* polar orthorhombic hafnium(IV) oxide (Pca2₁), defect pair of magnesium on the hafnium site and silicon on the hafnium site, charge -1, spin 1/2, about C1 symmetry, nucleus: O with 1 Si at 1.75 Å and 1 Hf at 2.44 Å, with the most spin: DD-PBE0 on HSE06 geometries (remark: this charge is never the stable one; the electron may be partly the host's own) a_iso(¹⁷O) -46.2 MHz, anisotropic ¹⁷O hyperfine coupling constant b (A∥ = a + 2b) -114 MHz, ¹⁷O C_Q -11.0 MHz, atomic spin population (Voronoi partitioning) 0.722 electrons
* α-aluminum(III) oxide (R-3c), platinum on the aluminum site, charge +2, spin 1/2, about C1 symmetry, nucleus: O with 3 Al at 1.87 to 2.02 Å and 1 Pt at 1.96 Å, 1.96 Å from the atom with the most spin, mean of 2 alike: PBEsol on HSE06 geometries a_iso(¹⁷O) -3.00 MHz, anisotropic ¹⁷O hyperfine coupling constant b (A∥ = a + 2b) -8.84 MHz, ¹⁷O C_Q -6.47 MHz, atomic spin population (Voronoi partitioning) 0.052 electrons
* HfZrO4 (Pc), Y on Zr's site next to a vacancy of O, polar orthorhombic phase, Hf and Zr in alternate (001) planes, charge 0, spin 1/2, on the O site with 1 Hf and 2 Zr at a mean 2.11 Å, about C1 symmetry, nucleus: O with 2 Zr at 2.10 to 2.36 Å and 2 Hf at 2.17 to 2.20 Å, 2.2 Å from the atom with the most spin: r2SCAN on HSE06 geometries (remark: in a test radical the isotropic part was over 25% off the all-electron value) a_iso(¹⁷O) -15.8 MHz, anisotropic ¹⁷O hyperfine coupling constant b (A∥ = a + 2b) -5.06 MHz
* alpha-quartz SiO2 (P3221), Ir on Si's site, charge -1, spin 1, about C2 symmetry, nucleus: O with 1 Si at 1.60 Å and 1 Ir at 1.95 Å, 1.95 Å from the atom with the most spin, mean of 2 alike: DD-PBE0 on HSE06 geometries a_iso(¹⁷O) -6.37 MHz, anisotropic ¹⁷O hyperfine coupling constant b (A∥ = a + 2b) -9.97 MHz, ¹⁷O C_Q -4.96 MHz, atomic spin population (Voronoi partitioning) 0.107 electrons
* rutile (titanium(IV) oxide), technetium on the titanium site, charge -2, spin 3/2, about Cs symmetry, nucleus: O with 3 Ti at 1.87 to 2.03 Å, 4.58 Å from the atom with the most spin: HSE06 (remark: this charge is never the stable one) a_iso(¹⁷O) 2.10 MHz, anisotropic ¹⁷O hyperfine coupling constant b (A∥ = a + 2b) -1.00 MHz, atomic spin population (Voronoi partitioning) 0.015 electrons, integrated s spin density inside the atomic PAW sphere -0.001 electrons, l = 1 component of the spin population in the atom's PAW sphere -0.008 electrons
* β-gallium sesquioxide (C2/m), bromine on the oxygen site, charge +2, spin 1/2, on the O site with 3 Ga at a mean 1.91 Å, about C1 symmetry, nucleus: O with 3 Ga at 1.85 to 1.92 Å, 2.82 Å from the atom with the most spin: PBEsol on HSE06 geometries (remark: this charge is never the stable one) a_iso(¹⁷O) -5.00 MHz, anisotropic ¹⁷O hyperfine coupling constant b (A∥ = a + 2b) -6.61 MHz, ¹⁷O C_Q 6.51 MHz, atomic spin population (Voronoi partitioning) 0.040 electrons
* monoclinic zirconium(IV) oxide (P2₁/c), defect pair of carbon on the oxygen site and magnesium on the zirconium site, charge 0, spin 1, on the O site with 3 Zr at a mean 2.09 Å, about C1 symmetry, nucleus: O with 3 Zr at 2.15 to 2.21 Å and 1 Mg at 2.27 Å, 2.7 Å from the atom with the most spin: PBEsol on HSE06 geometries a_iso(¹⁷O) -8.20 MHz, anisotropic ¹⁷O hyperfine coupling constant b (A∥ = a + 2b) -2.23 MHz, ¹⁷O C_Q 0.80 MHz, atomic spin population (Voronoi partitioning) 0.041 electrons
* hexagonal germanium(IV) oxide, germanium–oxygen divacancy, charge +1, spin 1/2, about C1 symmetry, nucleus: O with 1 Ge at 1.77 Å, with the most spin: r2SCAN on HSE06 geometries (remark: in a test radical the isotropic part was over 25% off the all-electron value) a_iso(¹⁷O) -93.4 MHz, anisotropic ¹⁷O hyperfine coupling constant b (A∥ = a + 2b) -137 MHz
* zircon-type hafnium(IV) silicate, defect pair of yttrium on the hafnium site and an oxygen-site vacancy, charge 0, spin 1/2, about Cs symmetry, nucleus: O with 1 Si at 1.62 Å and 2 Hf at 2.22 to 2.24 Å, 1.62 Å from the atom with the most spin: DD-PBE0 on HSE06 geometries (remark: this charge is never the stable one) a_iso(¹⁷O) -57.6 MHz, anisotropic ¹⁷O hyperfine coupling constant b (A∥ = a + 2b) -14.2 MHz, ¹⁷O C_Q 3.66 MHz, atomic spin population (Voronoi partitioning) 0.088 electrons